DFT results

DFT-r2SCAN gives BaScO2F (space group P4/mmm) a quadrupole coupling size (Sc) of 38.1 MHz, a highest NQR line (Sc) of 8.16 MHz, a field gradient Vzz (O) of 2.72 ×10²¹ V/m², a field gradient's asymmetry (O) of 0.06, a quadrupole coupling size (O) of 1.68 MHz and a highest NQR line (O) of 0.505 MHz. DFT-r2SCAN gives the lutetium rhenium carbide Lu5Re2C7 (space group Cmmm) a shear modulus of 112 GPa, a Young's modulus of 277 GPa, a Poisson ratio of 0.24, a density of 11.9 g/cm³, a hydrostatic bulk modulus of 177 GPa and a universal anisotropy index of 0.59. DFT-r2SCAN gives V14MoRu (space group P4/mmm) an electrons per atom (filled shells, V 3d) of 4.0, a band centre from the Fermi level (filled shells, V 3d) of -1.42 eV, an electrons per atom (filled shells, Mo 4d) of 5.5, a band centre from the Fermi level (filled shells, Mo 4d) of -2.26 eV, an electrons per atom (filled shells, Ru 4d) of 7.3 and a band centre from the Fermi level (filled shells, Ru 4d) of -3.08 eV. r2SCAN+rVV10 predicts that the francium lithium bismuth bromide Fr2LiBiBr6 (space group Fm-3m) has a nearest neighbours (Li–Br) of 2.72 Å, a nearest neighbours (Bi–Br) of 2.84 Å and a nearest neighbours (Fr–Br) of 3.93 Å. r2SCAN+U gives beta-copper(II) pyrophosphate (space group C2/m) a net magnetic moment of 0.0 μB/atom. r2SCAN+rVV10 shifted to the HSE06 gap predicts that MgTc2O8 (space group P-3m1) has an onset of direct absorption at 1 per μm of 4.72 eV, a theoretical onset above band gap of 0.07 eV, an onset of direct absorption at 10 per μm of 4.76 eV, a direct absorption at 589 nm of 0.00 per μm and an efficiency of an ideal solar cell 0.5 μm thick by direct absorption of 0.0 %. DFT-HSE06 predicts that the rubidium potassium manganese fluoride RbKMnF4 (space group I4mm) has a theoretical least direct gap of 4.99 eV. DFT-r2SCAN gives Ni3Sn-type Ti3In an elastic constant (C11) of 187 GPa, an elastic constant (C12) of 90.1 GPa, an elastic constant (C13) of 66.2 GPa, an elastic constant (C33) of 229 GPa and an elastic constant (C44) of 40.0 GPa. DFT-r2SCAN gives intermetallic Ba2AgAl2 (space group C2/c) an elastic constant (C44) of 6.6 GPa, an elastic constant (C55) of 19.6 GPa, an elastic constant (C66) of 15.4 GPa, an elastic constant (C15) of 9.9 GPa, an elastic constant (C25) of 9.9 GPa and an elastic constant (C35) of -14.8 GPa. DFT-r2SCAN gives intermetallic Pd3PtIn4 (space group R3) a states at the Fermi level of 0.30 per eV per atom. r2SCAN + spin-orbit coupling gives the cesium thallium cerium fluoride CsTlCeF6 (space group P312) a valence spin splitting of 2 meV and a conduction spin splitting of 1 meV. r2SCAN+rVV10 gives C13H11NO5S (space group P-1) a volume of 10 Å³/atom. DFT-r2SCAN predicts that NdMoO4Cl (space group Pbam) has an electrons per atom (filled shells, Cl 3p) of 5.5 and a band centre from the valence band top (filled shells, Cl 3p) of -1.19 eV. DFT-r2SCAN gives intermetallic MoPt6Zn (space group P4/mmm) a net magnetic moment of 0.0 μB/atom. DFT-r2SCAN predicts that Sr2Pt4Zn3Al (space group P-4m2) has a theoretical band gap with spin-orbit coupling of 0.00 eV. DFT-r2SCAN gives intermetallic Eu2ZnGa (space group Fm-3m) a mean Bader charge (Eu) of 1.13 e, a mean Bader charge (Zn) of -0.92 e and a mean Bader charge (Ga) of -1.34 e.